First-principles data

r2SCAN+rVV10 run on Hf2 N1 Zn1 (space group No. 194) finished: net spin moment = 0.00 μ_B/atom
r2SCAN run on Cu3 Ga1 Se4 (space group No. 121) finished: Drude scattering time τ at 300 K = 12.2 fs, Ziman resistivity ρe-ph at T = 77 K (r²SCAN plus SOC correction, if any) = 5.42 uOhm cm, Drude plasma frequency calculated with r2SCAN = 3.67 eV, r2SCAN phonon-limited temperature coefficient of resistivity α at 300 K with any correction for spin-orbit coupling = 0.355 % per K, resistivity along the most resistive direction divided by that along the least resistive (r²SCAN, any spin-orbit correction included) = 1.00, phonon-limited resistivity at 300 K along the most conductive direction (r2SCAN, with any spin-orbit correction) = 29.78 uOhm cm